1. Na5AuSb2 (space group Pmma): r²SCAN+rVV10 crystal density 4.35 g/cc, energy relative to the most stable decomposition products 55 meV atom⁻¹, E_coh per atom 2.36 eV atom⁻¹